First-principles data

Calculations on an extra Ir atom in hydrogenated amorphous silicon carbide (SiC:H) with 42% H (charge 0, mean over cells) with r2SCAN meta-GGA (remark: the glass is a bond-switching model; charge or spin leaves the guest in some cells) yield a net spin moment (at the transition state of migration) of 1 μB, a distance from Ir to its nearest atom (at the transition state of migration) of 1.67 Å and a strain energy of the glass (at the transition state of migration) of 6.08 eV.
With HSE06 hybrid DFT, we obtain for a Si dangling bond (backed by three C) with N in place of the Si near the interface of SiO2 on the polar faces of 4H-SiC (model 3) (0.7 Å into the 4H-SiC from interface 1, the Si face, (0001), of 4H-SiC against SiO2) (remark: one site in one model) a net spin moment (charge state -2) of 0.00 μB, a length of the N atom's shortest bond, to C (charge state -2) of 1.520 Å and an intrinsic atomic orbital (IAO) charge of the N atom (charge state -2) of -0.59 e.
Calculations on H_i near a-SiO2 on β-Ga2O3(-201) (5.2 Å into the β-Ga2O3 from interface 2, bonded to 1 O at charge +1, bonded to 2 Ga at charge -1) with HSE06 hybrid DFT (remark: one site in one model; the H stays a proton, with its electrons on the stack's own atoms) yield a net spin moment (charge state 0) of 1 μB, a length of the H atom's shortest bond, to O (charge state 0) of 1.004 Å, an intrinsic atomic orbital (IAO) charge of the H atom (charge state 0) of 0.31 e and a largest Hirshfeld spin of one atom, on Ga (charge state 0) of 0.26 μB.
Calculations on interstitial O near the interfaces of the HfO2/SiO2 stack on Si(110) (1.1 Å into the amorphous HfO2 from interface 3, the second interface of SiO2 with HfO2, bonded to 3 Hf + 1 O at charge 0, bonded to 2 Hf at charge -2) with HSE06 hybrid DFT (remark: one site in one model) yield a net spin moment (charge state -1) of 1 μB, a length of the O atom's shortest bond, to Hf (charge state -1) of 2.142 Å, an intrinsic atomic orbital (IAO) charge of the O atom (charge state -1) of -0.62 e and a largest Hirshfeld spin of one atom, on O (charge state -1) of 0.52 μB.
Calculations on two O-for-Se substitutions on adjacent sites of one Se plane in free-standing 2H-phase monolayer MoSe2 with HSE06 hybrid DFT (remark: such sites, shapes and spins missed their lab check) yield a net spin moment (charge +1) of 1 μB and a net spin moment (charge 0) of 0.0 μB.
Calculations on near-interface Si_Ga in an a-Al2O3/a-InGaZnO4 stack (0.3 Å into the amorphous InGaZnO4 from interface 2, at a site bonded to 5 O) with HSE06 hybrid DFT (remark: one site in one model) yield a net spin moment (charge state +2) of 1 μB, a length of the Si atom's shortest bond, to O (charge state +2) of 1.651 Å, an intrinsic atomic orbital (IAO) charge of the Si atom (charge state +2) of 1.74 e and a largest Hirshfeld spin of one atom, on O (charge state +2) of 0.51 μB.
Calculations on N on O's site with added F near the interface of amorphous SiO2 on amorphous InGaZnO4 (3.0 Å into the amorphous InGaZnO4 from interface 1) with HSE06 hybrid DFT (remark: one site in one model; its depth differs with its charge) yield a net spin moment (charge state +2) of 2 μB and a largest Hirshfeld spin of one atom, on N (charge state +2) of 1.04 μB.
With HSE06 hybrid DFT, we obtain for interstitial H near the Ge(001)/HfO2 interface (0.2 Å into the amorphous HfO2 from interface 1, the upper (001) face of Ge against HfO2, bonded to 1 O at charge +1, bonded to 1 O at charge -1) (remark: one site in one model; its depth differs with its charge) a net spin moment (charge state +1) of 0.00 μB, a length of the H atom's shortest bond, to O (charge state +1) of 0.964 Å and an intrinsic atomic orbital (IAO) charge of the H atom (charge state +1) of 0.38 e.